NbPt (space group P4/mmm) / TPSS / average volume per atom: 16 A^3/atom
Zr4CN2 (space group I4/mmm) / HSE06 / average volume per atom: 14 A^3/atom